DFT results

Within r2SCAN, with a whole hole, UTaC2 in R-3m (element: C, hole: whole) (remark: may be 1 to 2 eV off in a magnet with no gap) is found to have a position of the first maximum in the first derivative of the full-core-hole C K-edge XAS spectrum of 282.2 eV, a full-core-hole first-peak position in C 1s XAS of 285.4 eV and a position of the most intense feature in the carbon K-edge spectrum calculated with a full 1s hole of 285.4 eV.